We ran DD-PBE0 on HSE06 geometries on a Fe-for-Si substitution (Fe_Si) in β-silicon carbide (3C polytype, charge +1, spin 1/2, about D2d symmetry, nucleus: Si with 4 C at 1.88 to 1.89 Å, 5.34 Å from the atom with the most spin, mean of 4 alike) (remark: the ground state is unsure; may be spin-contaminated) and found that its atomic spin population (Voronoi partitioning) is 0.000 electrons. When a single Hf adatom at a close-packed step of Ir(100) is calculated with RPBE (remark: the same calculation in r2SCAN+rVV10 missed its lab check on barriers), the terrace migration energy for hopping, upper terrace is 1.134 eV, the activation energy for adatom hopping along the foot of the step is 0.690 eV, the energy barrier for an adatom at the upper step edge to hop down to the lower terrace is 1.786 eV, the Schwoebel barrier for hopping over the step edge (descent saddle less terrace saddle) is 0.805 eV, the interlayer diffusion barrier by the exchange (push-out) mechanism, from the upper step edge is 1.416 eV and the Ehrlich-Schwoebel (ES) barrier, exchange mechanism, as descent saddle minus terrace saddle is 0.435 eV. When the first intermediate in the aqueous cleavage of the Si-O bond of Si(NH2)(OH)2-OSiH3 (a cluster model of silicon oxynitride) by HO2⁻ (keeping its O-O bond) (3 further explicit waters, etchant at 1 mol/L, associative path; at this point: adduct) is calculated with B3LYP-D4/C-PCM, the distance between the central Si and the leaving O is 1.801 angstrom. When an interstitial Mo atom (Mo_i) in dinickel silicide (Ni2Si) in Pnma, No. 62 is calculated with RPBE on r²SCAN geometries (remark: not checked against measurements; it pushes an atom of Ni off its site), the Mo defect formation energy (reference: elemental bulk Mo) is 3.37 eV. When polar orthorhombic (Pca21) HfO2 with Pr on 18.8% of the cation sites and compensating vacancies on 4.69% of the O sites (zero external stress, random alloy modelled by one Hf26Pr6O61 SQS) is calculated with r²SCAN+rVV10 (remark: not checked against measurements; the polar phase is strongly distorted), the average high-frequency dielectric constant ε∞ is 4.61. We ran harmonic transition-state theory on rev-vdW-DF2 on the reaction HCOOH* → COOH* + H* on Mo(321) precovered with 3.6 N(CH3)2 per nm² (1.11 nm² cell) (remark: this method missed its lab check on clean surfaces' barriers) and found that its log10 of the forward rate constant in s⁻¹ at 200 °C is 12.4, its log10 of the forward rate constant in s⁻¹ at 300 °C is 12.5, its log10 of the forward rate constant in s⁻¹ at 400 °C is 12.7 and its 300 °C reverse rate constant per site at unit coverages, log10(k/s⁻¹) is 4.0. When the ligand transfer O* + Hhfac → O-H* + hfac*, which hands hfac to a top Y atom (originally bonded to 5 O) on bare bixbyite Y2O3(111) (1.94 nm² cell) is calculated with HSE06-D3(BJ)//r²SCAN+rVV10 (remark: not checked against measurements), the product energy with respect to the separated reactants is -3.33 eV and the ΔE_rxn from separated reactants to product, lowest-energy surface structure found is -3.53 eV. We ran DD-PBE0 on an O vacancy holding one H in amorphous In-Hf oxide (In:Hf = 5:1) (mean over sites, Fermi level at the conduction band minimum, against ½O2 and ½H2) (remark: a learned potential made the glass; not checked against measurements) and found that its E^f (q = +1) is 3.29 eV.